{"formula": "Mo interstitial in a-La2Si2O7", "case": "net charge +3, mean of per-cell minimum-energy sites", "xc": "DFT-r2SCAN", "remark": "this method missed its lab check; a learned potential made the glass", "nearest-neighbour distance from Mo [Å]": 1.84}
{"formula": "titanium (Ti)", "sg": "P63/mmc", "case": "Mo substituting for Ti at the unstable stacking fault for 1/3[-12-10] slip on (10-10)", "xc": "DFT-r2SCAN", "remark": "this method probably overstates the magnetism", "dNN(Mo), site closest to fault plane [Å]": 2.55, "shortest interatomic distance to Mo at a site far from the fault [Å]": 2.725}
{"formula": "Mo interstitial in a-SrTiO3", "case": "net charge +1, mean of per-cell minimum-energy sites", "xc": "DFT-r2SCAN", "remark": "this method missed its lab check; a learned potential made the glass", "nearest-neighbour distance from Mo [Å]": 1.98}